transition-state theory on r²SCAN+rVV10 predicts that the reaction Te(C2H5)2(g) → TeC2H5* + C2H5* (dissociative adsorption; TeC2H5 goes to the Sb atom and C2H5 to the Ga atom) at two bonded surface atoms (bare Ga and bare Sb) on clean GaSb(110) (1.58 nm² cell) (remark: this method missed its lab check on barriers) has a log10 of the rate constant of crossing the barrier in s⁻¹ (from the adsorbed state, 400 °C) of 1.5, a log10 of the rate constant of crossing the barrier in s⁻¹ (from the adsorbed state, 550 °C) of 3.7 and a log10 of the rate constant of crossing the barrier in s⁻¹ (from the adsorbed state, 700 °C) of 5.2.

RPBE on r²SCAN geometries predicts that Rh on Ti's site in TiAlN2 (I41/amd) (an ordered alloy) (remark: not checked against measurements) has a solution energy (against bulk Rh and bulk Ti) of 4.84 eV.

ωB97M-V/C-PCM//B3LYP-D4 gives cleavage of the Ge-Ge linkage in the Ge cluster model GeH(GeH₃)₂-GeH₃ by aqueous HF together with H₃O⁺ (cluster + 3 explicit waters, 1 mol dm⁻³ etchant as a preassociated complex, dissociative) (remark: this method missed its lab check; ωB97M-V's barriers for Ge and SiGe are far above those from measured etch rates) a Gibbs energy barrier at 25 °C (largest rise from the reactants or any minimum reached first) of 201.5 kJ/mol and a log10 of the Eyring rate per bond in s⁻¹ (25 °C, 1 mol/L of preassociated etchant) of -22.5.

DD-PBE0 on HSE06 geometries gives the Ge–Nb complex (Ge_Zr–Nb_Zr) in baddeleyite (zirconium oxide) (q = 0, S = 1/2, approximately C1 symmetry) (remark: this charge is never the stable one) a net spin on all the Ge atoms of 0.47 electrons, a net spin on all the Nb atoms of 0.01 electrons, a net spin on all the O atoms of 0.46 electrons and a net spin on all the Zr atoms of 0.05 electrons.

rev-vdW-DF2 predicts that decomposition of adsorbed Co(CO)₂(NO) to adsorbed Co(CO)₂ and adsorbed NO on the Co(0001) surface (remark: this method missed its lab check; a ligand is bound by another atom than usual) has an activation barrier from the adsorbed reactant of 0.06 eV.

HSE06 + transition-state theory with r²SCAN prefactors gives an H at an O vacancy site in amorphous In Al oxide with In and Al in the atomic ratio 2:1 (site-averaged) (remark: a learned potential made the glass; not checked against measurements; in r2SCAN it would probably ionise first at some sites) a log10 of the lowest-barrier hop's rate per second (charge +1, H moves among the metals, at 100 °C) of -3.1, a log10 of the lowest-barrier hop's rate per second (charge +1, H moves among the metals, at 250 °C) of 1.6 and a log10 of the lowest-barrier hop's rate per second (charge +1, H moves among the metals, at 400 °C) of 4.2.

RPBE//r²SCAN+rVV10 gives the reaction Ba* + 2 F* + Ga(NMe2)3(g) → Ba vacancy + BaF(NMe2)(g) + GaF(NMe2)2(g) at a top Ba atom (originally bonded to 7 F) on BaF₂(111) surface (A = 1.48 nm² per surface cell) (remark: r2SCAN+rVV10 missed its lab check on which materials etch) an overall reaction energy per atom removed of 5.08 eV.

HSE06 on r²SCAN geometries gives an In atom (neighbours O at 2.12, 2.15, 2.19, 2.20 and 2.39 Å; H at 1.80 Å; nearest metal In at 3.27 Å; 1.8 Å from the defect) at interstitial H (charge -1; as H on metal; nearest metals In at 1.8 Å, In at 2.1 Å, In at 3.1 Å, Ga at 3.3 Å and Ga at 3.3 Å) in indium gallium oxide (amorphous, 1 In per 1 Ga) (remark: such values missed their lab check, which had only other elements; a learned potential made the glass; usually not the lowest form at this charge; includes a lasting rearrangement of the glass) a quadrupole coupling C_Q of ¹¹⁵In of 285 MHz and a field-gradient asymmetry η of 0.74.

harmonic transition-state theory on RPBE//rev-vdW-DF2 predicts that WF₆* dissociation into WF₅* and F* on the Si-terminated (112) surface of tetragonal WSi₂ with 18.5 preadsorbed W atoms per nm² (lateral cell area: 1.24 nm²) (remark: the layer is metastable; only an estimate, as no saddle converged; may be too fast, as any rise to the separated fragments isn't counted) has a log10 of the reaction probability per collision from the gas (300 °C) of 0.0.

PBEsol predicts that the band of the bend of OH bonded to Si (the lower in wavenumber of 2 such; 2 modes per cell) at the reacting site before the step O-H* + O-HfBr3* → (O)2HfBr2* + HBr (earlier: HfBr4 binds at O-H and loses Br as HBr) on amorphous SiO₂ slab bearing 4.1 OH per square nanometer of surface (A_cell = 1.5 nm²) (remark: not checked against measurements; one small patch, and a learned potential made the glass; rough, from few k-points) has an infrared intensity (per cell, summed over both in-plane directions) of 560 km/mol.

PBEsol gives perovskite BaTiO₃ with 1 La and 1 Na both substituting for Ba per 8 formula units (most stable configuration found, fully relaxed cell, monoclinic Cm, pseudocubic a ≤ b ≤ c, monodomain, constant strain, T = 0 K) (remark: the same calculation in r2SCAN+rVV10 missed its lab check; seems to include a switch that may be irreversible; the cell is polar, so this may be a frozen ferroelectric's response) a permittivity between fields of ±1 MV/cm (along a) of 268, a polarization induced by 1 MV/cm (along a, in the stiffer sense) of 7.62 μC/cm², an energy density stored at 1 MV/cm (along a, in the stiffer sense) of 3.40 J/cm³, a polarization induced by 1 MV/cm (along a, in the softer sense) of 39.73 μC/cm² and an energy density stored at 1 MV/cm (along a, in the softer sense) of 4.52 J/cm³.

HISS predicts that missing O atom with S added, near the boundary of amorphous HfO₂ on amorphous SiO₂ (depth in a-HfO₂ = 0.3 Å, relative to interface 1) (remark: one site in one model; not checked against measurements) has a binding energy (positive if bound) relative to a free S atom (charge +1 before and after) of 3.30 eV, a binding energy (positive if bound) relative to a free S atom (charge 0 before and after) of 4.85 eV and a binding energy (positive if bound) relative to a free S atom (Fermi level at the CBM of amorphous HfO2) of 5.50 eV.

HSE06 predicts that an N vacancy with added 2 H near the interface of Al2O3 on GaN(0001) (0.9 Å into the GaN from interface 2, the N face, (000-1), of GaN against Al2O3) (remark: one site in one model; the passivant doesn't stay bonded at the defect; the defect moves or rebonds away from this site; this method missed its lab check) has an isotropic Al-27 hyperfine coupling of the atom with the most spin (charge state +4) of 801.4 MHz.

PBEsol on HSE06 geometries gives the vacancy–H complex (V_P–Hᵢ) in gallium monophosphide (charge -1, spin 1/2, about Cs symmetry, nucleus: P with 4 Ga at 2.35 to 2.42 Å, 5.78 Å from the atom with the most spin, mean of 2 alike) a net spin on the atom (in its Voronoi cell) of 0.030 electrons.

DD-RSH-CAM predicts that vanadium at the C position in 4H-carborundum (substitutional site 2a, coordination number 4 with Si ligands, mean bond length at the site 1.89 Å) has a distance from the V atom to its nearest neighbour, C (charge 0) of 2.18 Å and a displacement of the V atom from the lattice site (charge 0) of 1.25 Å.

rev-vdW-DF2 with HSE06 band edges predicts that Sr at the B position (Sr_B) in zinc-blende boron monophosphide (each chemical potential set to the energy per atom of the pure element) (remark: not converged with the cell's size; not checked against measurements) has a formation energy with Fermi level in mid gap of 7.26 eV and a most stable charge with Fermi level in mid gap of 0.00 e.

PBE0-D3(BJ)/SMD//B3LYP-D4 with no outer waters gives the aqueous conversion of [RuO(C2O4)(H2O)3] (octahedral, triplet, ligand bound by 2 carboxyl O) to [Ru(C2O4)(OH)2(H2O)] (trigonal bipyramidal, singlet, ligand bound by 2 carboxyl O) (balanced by liquid water; ligand, in any protonation state: oxalate) (remark: not checked against measurements) a standard Gibbs energy change at 25 °C of 23.3 kJ/mol.

r²SCAN on HSE06 geometries predicts that the Fe–P complex (Fe_Ga–P_N) in gallium mononitride (charge -1, spin 2, about Cs symmetry, nucleus: Ga with 4 N at 1.91 to 1.96 Å, 3.14 Å from the atom with the most spin, mean of 2 alike) (remark: the isotropic part lacks core polarization; in a test radical the isotropic part was over 25% off the all-electron value) has an isotropic ⁶⁹Ga hyperfine coupling a of 16.4 MHz and an axial ⁶⁹Ga hyperfine coupling b (A∥ = a + 2b) of 0.86 MHz.

rev-vdW-DF2 predicts that the band of the C-H stretch of CH3 bonded to Al and Ru (the higher in wavenumber of 2 such; one mode per cell) at the reacting site after the step AlMe3 → AlMe2* + Me* on Ru(0001) with 0.25 ML of O in hcp hollows, (2×2) (A_cell = 1.0 nm²) (remark: such values missed their lab check in r2SCAN+rVV10; the product may have lower forms) has a harmonic wavenumber of 2911 cm-1.

HSE06 predicts that Feᵢ migration in θ-aluminium oxide (C2/m) (path: the lowest for long-range travel along one line, charge +3) (remark: a rival form or path lies close; not checked against measurements) has a migration volume (positive if pressure raises the barrier) of -1.3 Å³.

rev-vdW-DF2 gives the band of the C-C stretch of CH2 bonded to C and Ru (mixed with the C-C stretch of CH3 bonded to C; one mode per cell) at the reacting site after the step Ru(dmbd)(CO)3 → Ru(dmbd)(CO)2* + CO* (dmbd = 2,3-dimethylbutadiene) on bare (111)-oriented Al (A_cell = 1.1 nm²) (remark: such values missed their lab check in r2SCAN+rVV10; the product may have lower forms) a harmonic wavenumber of 1261 cm-1.

PBE0-D3(BJ)//ωB97X-D3(BJ) gives the exit-channel complex of the gas-phase Pt(CH₃)F₅ + Al(CH₃)₃ → Pt(CH₃)₂F₄ + Al(CH₃)₂F ligand exchange (triplet electronic state) (remark: not checked against measurements; a species has a lower, rearranged form; strong spin-orbit coupling is left out; a species is a high-lying triplet, not what would really form) an enthalpy at 298 K relative to the separated reactants of -602.5 kJ/mol.

HSE06 gives Cl occupying the oxygen site in amorphous 10:1:1 In-Ga-Zn oxide (O site with d(O–Ga) = 1.86 Å and d(O–In) = 2.18, 2.24, 2.28 Å in the defect-free cell) (remark: a learned potential made the glass; not checked against measurements; one site in one model; includes a lasting rearrangement of the glass) a Fermi level, counted upwards from the conduction band minimum, at which the ion takes two electrons and parts into a neutral O vacancy and a distant ion (charge +1) of 0.67 eV.

HSE06 on r²SCAN+rVV10 geometries gives a free-standing (010) slab of polar orthorhombic (Pca21) Hf₀.₅Zr₀.₅O₂ with 2 cation layers (polar axis along c, alternating Hf and Zr planes, clean surfaces) (remark: not checked against measurements; it may have no barrier to the lower form; only metastable; the k-mesh can miss a band edge) an electron affinity (mean of both faces) of 2.91 eV.